P2N7H12Cl [P-1]
functional: r2SCAN+rVV10
principal component of the electric field gradient at the chlorine site: -1.23 ×10²¹ V/m²
electric field gradient asymmetry η at the chlorine nucleus: 0.59
Cl quadrupolar coupling constant CQ (absolute value): 2.43 MHz
highest Cl NQR frequency: 1.28 MHz

RbBiHg2Br8 [P-1]
functional: r2SCAN+rVV10
principal component of the electric field gradient at the rubidium site: -3.31 ×10²¹ V/m²
electric field gradient asymmetry η at the rubidium nucleus: 0.44
Rb quadrupolar coupling constant CQ (absolute value): 10.7 MHz
highest Rb NQR frequency: 5.51 MHz
principal component of the electric field gradient at the bismuth site: -14.2 ×10²¹ V/m²
electric field gradient asymmetry η at the bismuth nucleus: 0.44

AlFeLa₂O₆ [R3̄, rhombohedral]
functional: r2SCAN+U
principal component of the electric field gradient at the aluminum site: 0.161 ×10²¹ V/m²
electric field gradient asymmetry η at the aluminum nucleus: 0.01
Al quadrupolar coupling constant CQ (absolute value): 0.571 MHz
highest Al NQR frequency: 0.171 MHz
principal component of the electric field gradient at the oxygen site: 2.57 ×10²¹ V/m²
electric field gradient asymmetry η at the oxygen nucleus: 0.46

RbFrBr₂ [R3̄m, rhombohedral]
functional: r2SCAN+rVV10
principal component of the electric field gradient at the francium site: -8.71 ×10²¹ V/m²
electric field gradient asymmetry η at the francium nucleus: 0.00
principal component of the electric field gradient at the rubidium site: 1.12 ×10²¹ V/m²
electric field gradient asymmetry η at the rubidium nucleus: 0.00
Rb quadrupolar coupling constant CQ (absolute value): 3.61 MHz
highest Rb NQR frequency: 1.81 MHz